First-principles data

Within PBE, MgCd2SeTe2 [P3m1] is found to have a volume of 33.1 Å³ per atom.